Calculated properties

Compound	Case	Method	Remark	Mean formation energy per adsorbate (9.8 per nm², against Cl2(g)) [eV]	Mean formation energy per adsorbate (10.9 per nm², against Cl2(g)) [eV]
layer of chlorine atoms adsorbed on the silicon-terminated (021) face of ZrSi2 (indexed with c < a < b)	simulation cell of 0.92 nm² in the surface plane	r2SCAN+rVV10//rev-vdW-DF2	not checked against measurements; the surface itself rearranges; may be far too high, as forms that rebuild the surface were set aside	-2.19	-2.11